We ran r2SCAN on PBEsol geometries on O atoms randomly occupying interstitial sites in cubic iridium (Ir) (Fm3̄m, no. 225) (concentration of 12.0 per 100 host sites) and found that its rough proportion of the projected density of states (PDOS) at the Fermi energy due to iridium is 99 % and its rough proportion of the projected density of states (PDOS) at the Fermi energy due to oxygen is 1 %.
When amorphous solid Al₃Ni (melt-and-quench method) is calculated with r2SCAN on PBEsol geometries (remark: not fully relaxed; a learned potential made the glass), the approximate relative weight of Al states in the projected DOS at E_F is 34 % and the approximate relative weight of Ni states in the projected DOS at E_F is 66 %.
We ran r2SCAN on PBEsol geometries on Si randomly substituted for Ta in hexagonal tantalum mononitride (TaN) (P6̄m2, no. 187) (c = 11.8/100 per lattice site, or 24% relative to Ta sites only) (remark: many defects may have changed form on relaxing) and found that its rough proportion of the projected density of states (PDOS) at the Fermi energy due to tantalum is 80 %, its rough proportion of the projected density of states (PDOS) at the Fermi energy due to nitrogen is 15 % and its rough proportion of the projected density of states (PDOS) at the Fermi energy due to silicon is 5 %.